{"formula": "F-bearing a-Al2O3 + 3.6 HF(ads)/nm² in a rearranged geometry", "case": "reaction HF(g) → HF(surface, split or whole), cell area 1.11 nm²", "xc": "r²SCAN+rVV10", "remark": "not checked against measurements; a rebuilt layer, which a real surface needn't reach; one patch of a glass that a learned potential made", "coverage-averaged reaction energy, 0 → this coverage [eV]": -1.48, "average reaction energy from 1.8 per nm² to this coverage [eV]": -1.34}
{"formula": "HCl/m-ZrO2(-111) at a coverage of 3.0 HCl per nm², starting from the clean surface", "case": "reaction HCl(g) → HCl(surface, split or whole), cell area 1.33 nm²", "xc": "HSE06//r²SCAN+rVV10", "remark": "not checked against measurements", "coverage-averaged reaction energy, 0 → this coverage [eV]": -1.60, "average reaction energy from 1.5 per nm² to this coverage [eV]": -1.44}